Simulation summary

Q: What does WC give for Na substituting for Si in Zr2Si [I4/mcm] (25% Na)?
A: The electronic density of states near the Fermi level (within about 0.4 eV) is 0.789 states/eV per atom.

Q: What does HSE06 hybrid DFT give for CrB-type manganese monoboride(100) (d_slab = 8.7 Å)?
A: The theoretical E_g is 0.00 eV.
In experiments on bulk MnB (Pnma), the band gap is 0 eV (a metal, no gap).

Task: estimate the r2SCAN meta-GGA result for GeSi3C3Sn [P3m1, no. 156].
Answer: electronic density of states near the Fermi level (within about 0.4 eV) 0.116 states/eV per atom

Q: What does HISS give for a two-dimensional crystal of FePb2C6N6 [P-3, no. 147] (2-layer-thick film)?
A: The electron affinity χ is 0.66 eV.

Task: estimate the r2SCAN meta-GGA result for SnSi3 [P1, no. 1].
Answer: atomic volume 21.3 Å³/atom

Q: What does rMS-RPBEl give for ZrFeRhGa(110) [F-43m, no. 216] (d_slab = 8.6 Å)?
A: The net magnetic moment μ is 0.27 Bohr magnetons per atom.

Q: What does r2SCAN meta-GGA give for an In-on-Mg substitution (InMg) in SrCa3Mg [Pm-3m, no. 221] (1 out of 6)?
A: The substitution energy E_sub is -1.30 eV.

Task: estimate the DFT (PBEsol) result for HfZr5GaSb2 [Amm2, no. 38].
Answer: electronic density of states near the Fermi level (within about 0.4 eV) 0.467 states/eV per atom, Hill shear modulus 64.17 GPa, VRH Young's modulus 164.1 GPa, highest Γ-point phonon frequency of the simulation cell 270.3 cm-1, formation energy referenced to the P-62m phases of Hf6GaSb2 and Zr6GaSb2 -13.89 meV atom⁻¹ and Poisson's ratio (Hill) 0.279

Q: What does DFT-LDA give for Ta substituting for Pb in beta-PbO [Pbcm] (1 in 16) (remark: doubtful: it includes the strain energy of another functional's geometry)?
A: The substitution energy E_sub is -0.61 eV.

Q: What does r2SCAN+SOC give for a K-on-La substitution (KLa) (7-fold site) in La4Ni3Pb4 [R3, no. 146] (1 out of 12) (remark: doubtful: it includes the strain energy of another functional's geometry)?
A: The substitution energy E_sub is 1.31 eV.

Task: estimate the r2SCAN meta-GGA result for a sheet of NbSe2I2.
Answer: electron affinity χ 4.10 eV

Task: estimate the DFT (PBEsol) result for a Si-on-Ge substitution (SiGe) (9-fold site) in ScNi6Ge4 [P-6m2, no. 187] (1 out of 12).
Answer: substitution energy E_sub -0.85 eV